Calculated properties

regular O atom near the a-SiO$_2$/a-InGaZnO$_4$ interface (model 2), 2.9 Å into the amorphous SiO2 from interface 1, total charge +1, reaction: O-H → H on another O, sought towards the channel's middle / r2SCAN (remark: one path at one site in one model; may include a change elsewhere in the stack; more than one step, with one saddle converged; only H's modes are counted, with one too many at the saddle; not checked against measurements) / zero-point correction to the forward barrier (with hydrogen) 0.010 eV / zero-point correction to the forward barrier (with deuterium) 0.007 eV / zero-point correction to the reverse barrier (with hydrogen) -0.002 eV / zero-point correction to the reverse barrier (with deuterium) -0.002 eV / zero-point correction to the reaction energy (with hydrogen) 0.013 eV / zero-point correction to the reaction energy (with deuterium) 0.009 eV
pristine W(110), reaction EtSH → SEt* + H* (by S-H scission; EtSH = ethanethiol), 1.13 nm² surface unit cell, gas-phase pressure of 10 Pa / transition-state theory on optB88-vdW//r2SCAN+rVV10 (remark: r2SCAN+rVV10 missed its lab check on sticking probabilities; an upper limit; no saddle was found) / log10 of the reaction probability per collision (250 °C) 0.0